DFT results

the second transition state in the aqueous cleavage of the Si-O bond of Si(OH)3-OSiH3 (a cluster model of SiO2) by F⁻, 2 further explicit waters, etchant at 1 mol/L, associative path; at this point: Si-O breaks by ωB97M-V/SMD//B3LYP-D4 → Si-O Wiberg bond order (bond to the leaving group) 0.20, intrinsic atomic orbital charge on the central Si 1.94 e, intrinsic atomic orbital charge on the leaving O -1.04 e
second transition state in the aqueous cleavage of the Si-O bond of SiF3-OB(OH)2 (a cluster model of borosilicate glass) by HF2⁻, 3 further explicit waters, etchant at 1 mol/L, associative path; at this point: Si-O forms and H transfer by ωB97M-V/SMD//B3LYP-D4 → Si-O Wiberg bond order (bond to the leaving group) 0.64, intrinsic atomic orbital charge on the central Si 2.04 e, intrinsic atomic orbital charge on the leaving O -0.87 e, Si-O Wiberg bond order (forming bond) 0.06
second transition state in the aqueous cleavage of the Si-O bond of SiF-O at a corner of the cage Si4O6, whose other corners bear H (a cluster model of SiO2) by F⁻, 3 further explicit waters, etchant at 1 mol/L, associative path; at this point: Si-O breaks by ωB97M-V/SMD//B3LYP-D4 → Si-O Wiberg bond order (bond to the leaving group) 0.20, intrinsic atomic orbital charge on the central Si 2.00 e, intrinsic atomic orbital charge on the leaving O -1.02 e
first intermediate in the aqueous cleavage of the Si-O bond of Si(OSiH3)3-OH (a cluster model of SiO2) by NH2OH (by its O), 3 further explicit waters, etchant at 1 mol/L, associative path; at this point: adduct by ωB97M-V/SMD//B3LYP-D4 → Si-O Wiberg bond order (bond to the leaving group) 0.71, intrinsic atomic orbital charge on the central Si 1.85 e, intrinsic atomic orbital charge on the leaving O -0.90 e
transition state 2 for aqueous-phase rupture of the Si–O bond by H₂O with H₃PO₄ assistance in a Si(OSiH₃)₃-OH cluster representing SiO₂, 3 further explicit waters, etchant at 1 mol/L, associative path; at this point: Si-O breaks by ωB97M-V/SMD//B3LYP-D4 → Si-O Wiberg bond order (bond to the leaving group) 0.20, intrinsic atomic orbital charge on the central Si 1.90 e, intrinsic atomic orbital charge on the leaving O -0.72 e
second transition state in the aqueous cleavage of the Si-O bond of Si(OH)3-OSi(OH)3 (a cluster model of SiO2) by HF with H3PO4, 3 further explicit waters, etchant at 1 mol/L, its parts already together, associative path; at this point: H transfer by ωB97M-V/SMD//B3LYP-D4 → Si-O Wiberg bond order (bond to the leaving group) 0.42, intrinsic atomic orbital charge on the central Si 1.93 e, intrinsic atomic orbital charge on the leaving O -0.91 e
second transition state in the aqueous cleavage of the Si-O bond of SiH3-OSiH3 (a cluster model of hydrogen silsesquioxane) by water, 3 further explicit waters, in pure water, associative path; at this point: Si-O breaks and 2 H transfers by ωB97M-V/SMD//B3LYP-D4 → Si-O Wiberg bond order (bond to the leaving group) 0.42, intrinsic atomic orbital charge on the central Si 1.00 e, intrinsic atomic orbital charge on the leaving O -1.01 e
first transition state in the aqueous cleavage of the Si-O bond of Si(OH)-O at a bridgehead of the cage Si(OSiH2O)3SiH (a cluster model of SiO2) by HF, 3 further explicit waters, etchant at 1 mol/L, associative path; at this point: Si-F forms and H transfer by ωB97M-V/SMD//B3LYP-D4 → Si-O Wiberg bond order (bond to the leaving group) 0.69, intrinsic atomic orbital charge on the central Si 1.91 e, intrinsic atomic orbital charge on the leaving O -1.01 e, Si-F Wiberg bond order (forming bond) 0.20
first intermediate in the aqueous cleavage of the Si-O bond of SiF3-OSi(NH2)3 (a cluster model of silicon oxynitride) by HF2⁻, 3 further explicit waters, etchant at 1 mol/L, associative path; at this point: adduct by ωB97M-V/SMD//B3LYP-D4 → Si-O Wiberg bond order (bond to the leaving group) 0.66, intrinsic atomic orbital charge on the central Si 2.00 e, intrinsic atomic orbital charge on the leaving O -1.02 e
first TS in the Si-O bond-breaking reaction of OH⁻(aq) with the SiO₂ model cluster Si(OH)₃-OSi(OH)₃, 4 further explicit waters, etchant at 1 mol/L, associative path; at this point: Si-O forms and 2 H transfers by ωB97M-V/SMD//B3LYP-D4 → Si-O Wiberg bond order (bond to the leaving group) 0.69, intrinsic atomic orbital charge on the central Si 1.89 e, intrinsic atomic orbital charge on the leaving O -1.02 e, Si-O Wiberg bond order (forming bond) 0.29
second transition state in the aqueous cleavage of the Si-O bond of Si(NHSiH3)2(OH)-OSiH3 (a cluster model of silicon oxynitride) by HF with H3O⁺, 3 further explicit waters, etchant at 1 mol/L, its parts already together, associative path; at this point: H transfer by ωB97M-V/SMD//B3LYP-D4 → Si-O Wiberg bond order (bond to the leaving group) 0.70, intrinsic atomic orbital charge on the central Si 1.86 e, intrinsic atomic orbital charge on the leaving O -1.00 e
second transition state in the aqueous cleavage of the Si-O bond of Si(OH)2-O in the ring Si(OH)2O(SiH2O) (a cluster model of strained SiO2) by acid hydrolysis with H3O⁺, 3 further explicit waters, etchant at 1 mol/L, associative path; at this point: H transfer by ωB97M-V/SMD//B3LYP-D4 → Si-O Wiberg bond order (bond to the leaving group) 0.67, intrinsic atomic orbital charge on the central Si 1.88 e, intrinsic atomic orbital charge on the leaving O -1.04 e
the third intermediate in the aqueous cleavage of the Si-O bond of Si(OH)F2-OSi(OH)3 (a cluster model of SiO2) by water (helped by H3PO4), 3 further explicit waters, etchant at 1 mol/L, associative path; at this point: adduct by ωB97M-V/SMD//B3LYP-D4 → Si-O Wiberg bond order (bond to the leaving group) 0.39, intrinsic atomic orbital charge on the central Si 1.99 e, intrinsic atomic orbital charge on the leaving O -0.86 e
first intermediate in the aqueous cleavage of the Si-O bond of SiF2-O in the ring SiF2O(SiH2O)3 (a cluster model of SiO2) by HF2⁻, 3 further explicit waters, etchant at 1 mol/L, associative path; at this point: adduct by ωB97M-V/SMD//B3LYP-D4 → Si-O Wiberg bond order (bond to the leaving group) 0.66, intrinsic atomic orbital charge on the central Si 1.99 e, intrinsic atomic orbital charge on the leaving O -1.00 e
intermediate in the aqueous cleavage of the Si-O bond of Si(OH)3-OH by OH⁻, 3 further explicit waters, etchant at 1 mol/L, associative path; at this point: adduct by ωB97M-V/SMD//B3LYP-D4 → Si-O Wiberg bond order (bond to the leaving group) 0.58, intrinsic atomic orbital charge on the central Si 1.86 e, intrinsic atomic orbital charge on the leaving O -0.97 e
second intermediate in the aqueous cleavage of the Si-O bond of SiF3-OSi(NH2)3 (a cluster model of silicon oxynitride) by OH⁻, 3 further explicit waters, etchant at 1 mol/L, associative path; at this point: adduct by ωB97M-V/SMD//B3LYP-D4 → Si-O Wiberg bond order (bond to the leaving group) 0.69, intrinsic atomic orbital charge on the central Si 1.99 e, intrinsic atomic orbital charge on the leaving O -1.02 e
second intermediate in the aqueous cleavage of the Si-O bond of Si(OH)2F-OSiH3 (a cluster model of SiO2) by two HF, 3 further explicit waters, etchant at 1 mol/L, its parts already together, associative path; at this point: adduct by ωB97M-V/SMD//B3LYP-D4 → Si-O Wiberg bond order (bond to the leaving group) 0.69, intrinsic atomic orbital charge on the central Si 1.97 e, intrinsic atomic orbital charge on the leaving O -1.02 e
the second intermediate in the aqueous cleavage of the Si-O bond of SiF3-OSi(OH)3 (a cluster model of SiO2) by F⁻, 3 further explicit waters, etchant at 1 mol/L, associative path; at this point: adduct by ωB97M-V/SMD//B3LYP-D4 → Si-O Wiberg bond order (bond to the leaving group) 0.57, intrinsic atomic orbital charge on the central Si 1.98 e, intrinsic atomic orbital charge on the leaving O -1.04 e
fourth intermediate in the aqueous cleavage of the Si-O bond of Si(OSiH3)2(OH)-OH (a cluster model of SiO2) by HF with H3O⁺, 3 further explicit waters, etchant at 1 mol/L, its parts already together, associative path; at this point: adduct by ωB97M-V/SMD//B3LYP-D4 → Si-O Wiberg bond order (bond to the leaving group) 0.40, intrinsic atomic orbital charge on the central Si 1.93 e, intrinsic atomic orbital charge on the leaving O -0.70 e, Si-F Wiberg bond order (new bond) 0.51
second intermediate in the aqueous cleavage of the Si-O bond of SiF3-OPO(OH)2 (a cluster model of phosphosilicate glass) by F⁻, 3 further explicit waters, etchant at 1 mol/L, associative path; at this point: adduct by ωB97M-V/SMD//B3LYP-D4 → Si-O Wiberg bond order (bond to the leaving group) 0.61, intrinsic atomic orbital charge on the central Si 2.02 e, intrinsic atomic orbital charge on the leaving O -0.98 e
the first transition state in the aqueous cleavage of the Si-O bond of Si(OH)3-OZr(OH)3 (a cluster model of a silicate of Zr) by acid hydrolysis with H3O⁺, 3 further explicit waters, etchant at 1 mol/L, associative path; at this point: Si-O forms by ωB97M-V/SMD//B3LYP-D4 → Si-O Wiberg bond order (bond to the leaving group) 0.62, intrinsic atomic orbital charge on the central Si 1.90 e, intrinsic atomic orbital charge on the leaving O -0.84 e, Si-O Wiberg bond order (forming bond) 0.28
first intermediate in the cleavage of the Si–O bond of the SiO₂ cluster model SiF₃-OSiF₃ by HF₂⁻ in water, 3 further explicit waters, etchant at 1 mol/L, associative path; at this point: adduct by ωB97M-V/SMD//B3LYP-D4 → Si-O Wiberg bond order (bond to the leaving group) 0.61, intrinsic atomic orbital charge on the central Si 2.02 e, intrinsic atomic orbital charge on the leaving O -1.02 e
the first intermediate in the aqueous cleavage of the Si-O bond of SiF3-OSi(OSiH3)3 (a cluster model of SiO2) by HF2⁻, 3 further explicit waters, etchant at 1 mol/L, associative path; at this point: adduct by ωB97M-V/SMD//B3LYP-D4 → Si-O Wiberg bond order (bond to the leaving group) 0.67, intrinsic atomic orbital charge on the central Si 2.05 e, intrinsic atomic orbital charge on the leaving O -1.01 e
the intermediate in the aqueous cleavage of the Si-O bond of Si(OH)3-OPO(OH)2 (a cluster model of phosphosilicate glass) by H3PO4, 3 further explicit waters, etchant at 1 mol/L, associative path; at this point: adduct by ωB97M-V/SMD//B3LYP-D4 → Si-O Wiberg bond order (bond to the leaving group) 0.59, intrinsic atomic orbital charge on the central Si 1.89 e, intrinsic atomic orbital charge on the leaving O -0.98 e